Simulation summary

Zn_Mo in a-Mo₂C, unweighted average over sites / DFT-r2SCAN (remark: not checked against measurements; a learned potential made the glass) / formation energy of the substitutional atom, bulk Zn and Mo references 0.68 eV
one Ga_N substitutional defect at 0.8 Å depth under the ε-TaN(10-11) surface with N termination, relaxed Ga position: off-site / rev-vdW-DF2 (remark: this method missed its lab check on pure metals) / energy of substituting Ga for N, with Ga supplied by gaseous GaH₃ minus 3/2 H₂ and N released as gaseous NH₃ minus 3/2 H₂ -0.18 eV / energy of the impurity at this site relative to the same kind of site 4.8 Å deep (negative means more stable here) -5.86 eV